ωB97M-V/SMD//B3LYP-D4 gives the aqueous cleavage of the Si-O bond of Si((CH2)3NH2)(OH)2-OSiH3 (a cluster model of a low-k film or a silane's monolayer) by F⁻ (3 further explicit waters, etchant at 1 mol/L, associative path) (remark: this method missed its lab check) a gas-phase electronic part of the Gibbs energy barrier at 25 °C of -94.3 kJ/mol, a continuum solvation part of the Gibbs energy barrier at 25 °C of 81.6 kJ/mol, a zero-point part of the Gibbs energy barrier at 25 °C of 17.6 kJ/mol, a thermal enthalpy part of the Gibbs energy barrier at 25 °C of -5.8 kJ/mol and an entropic (-TΔS) part of the Gibbs energy barrier at 25 °C of 71.3 kJ/mol. r²SCAN-D4/SMD//B3LYP-D4 gives Sn-O bond breaking by HF(aq) in SnO$_2$ modeled as a Sn(OH)$_3$-OSn(OH)$_3$ cluster (1 further explicit water, etchant at 1 mol/L, a path on which the metal first binds the new group) (remark: this method missed its lab check; the metal has fewer neighbors than in many solids, so may react far more easily than its film; the metal may hold too few waters; ωB97M-V's barriers on metals are below measured ones; forms with a further bridge, which can be much lower, were left out) a Gibbs energy barrier at 25 °C (largest rise from the reactants or any minimum reached first) of 54.2 kJ/mol and a log10 of the Eyring rate per bond in s⁻¹ (25 °C, 1 mol/L of etchant) of 3.3. r2SCAN meta-GGA predicts that an O atom (bonded to 3 In; 3.96 Å from the defect) at interstitial H (charge -1; as H on metal; nearest metals Zn at 1.8 Å, In at 1.9 Å, Zn at 2.7 Å, Ga at 2.7 Å and In at 2.8 Å) in InGaZnO$_4$ (amorphous, low density, 5.24 g/cm³) (remark: such values missed their lab check; a learned potential made the glass; usually not the lowest form at this charge; includes a lasting rearrangement of the glass) has a quadrupole coupling C_Q of ¹⁷O of 5.01 MHz and a field-gradient asymmetry η of 0.52. r2SCAN meta-GGA gives wurtzite-type GaN with calcium substituted on 33.3% and niobium on 16.7% of the cation sites (stress-free, one quasi-random Ga24Ca16Nb8N48 cell) (remark: not checked against measurements) a lattice constant a of 3.476 Å and a lattice constant c of 5.353 Å. ωB97M-V//ωB97X-D3(BJ) predicts that the product complex of the gas-phase ligand exchange PtCl2(CO)2 + AlI3 → PtClI(CO)2 + AlClI2 (singlet) (remark: not checked against measurements) has an enthalpy at 298 K relative to the separated reactants of -149.1 kJ/mol. PBEsol ΔSCF on r²SCAN+rVV10 geometries predicts that a surface Mo atom (bonded to 10 Mo, and to F of the adsorbate; level with the adsorbate-free surface's top heavy atom; one of 4 alike) beside reacted F2 (split into 2 × F (on Mo)) on bare Mo(110) (coverage 0.89 per nm²) (remark: its lab check passed, but had no case like this; other products may be lower) has a core-level Mo 3d5/2 binding energy (from the Fermi level, calibrated to one measured line) of 227.86 eV and a core-level Mo 3d5/2 binding-energy shift (relative to the substrate's own line) of -0.04 eV. r²SCAN+rVV10 predicts that m-phase HfO$_2$ with P21/c symmetry (clamped to the polar phase's (011) plane at +1% biaxial strain, in its own lowest orientation) (remark: not checked against measurements) has a mean static permittivity (at fixed strain) of 19.0, a static permittivity normal to the film (at fixed strain, with its long axis in the film's plane and its twofold axis at about 45° to the film's normal) of 20.8, a mean optical permittivity of 4.64, a lowest principal static permittivity (at fixed strain) of 14.4, a middle principal static permittivity (at fixed strain) of 20.7 and a highest principal static permittivity (at fixed strain) of 21.8. HSE06 ΔSCF gives a Si atom (bonded to 4 N at 1.70 to 1.79 Å; 0.9 Å into the amorphous Si3N4 from the interface) in a stack of Si$_3$N$_4$/GaN(1$\bar{1}$00) (remark: atoms' shifts narrowly missed their lab check; one small model of the interface; the frozen core made Si's shifts 12% too large in test molecules) a core-level Si 2p binding-energy shift (relative to the mean line inside the amorphous Si3N4) of -0.22 eV. optB88-vdW//r²SCAN+rVV10 predicts that pyrrole adsorbed on methylated amorphous SiO$_2$ with 2.8 × 10¹⁴ Si-CH$_3$/cm² and 1.4 × 10¹⁴ OH/cm² (SiOCH model) (1.45 nm² cell) (remark: not checked against measurements; one patch of a glass that a learned potential made; the slab may have a lower form) has a molecular adsorption energy (negative if bound) of -0.81 eV. HSE06 (partly with r²SCAN force constants) + T-matrix and Boltzmann transport gives the point defect Si$_{\mathrm{Al}}$ in AlSb (aluminum antimonide) (charge +1, no free-carrier scattering, 1e20 defects/cm³) (remark: the same calculation in r2SCAN missed its lab check on dopants that give free carriers; the defect's scattering is probably a little low) a lattice thermal conductivity at 300 K (free paths limited by boundaries to 20 nm) of 5.66 W/(m K), a lattice thermal conductivity at 300 K (free paths limited by boundaries to 100 nm) of 14.9 W/(m K) and a lattice thermal conductivity at 300 K (free paths limited by boundaries to 1000 nm) of 33.4 W/(m K). r2SCAN meta-GGA predicts that the 10 non-hydroxyl O atoms (those within 4 Å of the defect) at interstitial H (charge +1; as a hydroxyl; nearest metals Zn at 2.2 Å, In at 2.5 Å, In at 2.5 Å, Zn at 2.7 Å and In at 2.8 Å) in amorphous In-Zn oxide (In:Zn = 5:1) (remark: not checked against measurements; a learned potential made the glass; without the cell's charged background, about 0.2 eV higher per unit of positive charge) has a mean initial-state O 1s binding-energy shift (relative to the same atoms without the defect) of 0.04 eV. scalar-relativistic r²SCAN gives an isolated pair of neutral Sn and Ta atoms (lowest electronic state found, relative to the separate atoms) (remark: not checked against measurements; lacks spin-orbit coupling, which matters here) an interaction energy (1.1 Å apart) of 179.8 eV, an interaction energy (1.2 Å apart) of 117.9 eV, an interaction energy (1.3 Å apart) of 77.42 eV, an interaction energy (1.4 Å apart) of 50.82 eV, an interaction energy (1.5 Å apart) of 33.29 eV and an interaction energy (1.6 Å apart) of 21.68 eV.